crystal; space group; theory; formation energy [eV/atom]
YTaBi2O8 (yttrium tantalum bismuth oxide); Imm2, #44; DFT-r2SCAN; -2.24